First-principles data

According to LDA on r²SCAN+rVV10 geometries, a slab model of the orthorhombic Pca21 ZrO2 (010) surface (free-standing, 6 cation layers) (P along c, 2×1 supercell, clean faces, 1 Si_Zr per 54 Å² cell, dopants in the subsurface cation layer) (remark: the same calculation in r2SCAN+rVV10 missed its lab check) has a ΔE_seg of Si from the film centre (favourable if < 0) of -0.171 eV per Si. At the PBEsol on r²SCAN+rVV10 geometries level, a free-standing (010) film of 6 cation layers cut from polar orthorhombic (Pca21) HfO2 (polar axis c, 2×1 cell, bare, doped with 1 Si for Hf per 53 Å² cell, dopants in the second cation layer at the face with the higher vacuum level before doping) (remark: the same calculation in r2SCAN+rVV10 missed its lab check) shows a ΔE_seg of Si from the film centre (favourable if < 0) of -0.502 eV per Si.